Simulation summary

Q: What does PET-OMAD-S (machine-learned potential) give for a neutral Mo vacancy in ZrMoSi in Fmmm (24-atom cell, from the pure elements)?
A: The formation energy is 3.24 eV.

Q: What does HSEsol give for AlNbO4 (010) in No. 30 (4.6 Å thick film)?
A: The electron affinity is 4.47 eV.